[r2SCAN+rVV10 with HSE06 band edges] 2D heterostructure SnS2/GeI2: CBO (SnS2 − GeI2) = -1.302 eV
[r2SCAN+rVV10 with HSE06 band edges] 2D heterostructure MoTeS/W0.25Mo0.75Te2: CBO (MoTeS − W0.25Mo0.75Te2) = -0.921 eV